Simulation summary

At the r2SCAN+rVV10 level, Cr₂AlC(0001) [P6₃/mmc] grown on HfGeO₄(001) [I4₁/a], coincidence cell 2 (remark: this method failed a lab check: work of separation) shows an ideal work of separation of 2.75 J m⁻².